Calculated properties

C14H15NO3 in P21 | r2SCAN+rVV10 shifted to the HSE06 gap | refractive index at long wavelengths 1.69 | electronic permittivity 2.84 | refractive index at 589 nm 1.72 | birefringence at long wavelengths 0.095 | birefringence at 589 nm 0.106 | Abbe number 31
Ba4Au in I41/amd, no. 141 | DFT (r2SCAN) | log moment slope with log volume -0.91 | hydrostatic bulk modulus 12.2 GPa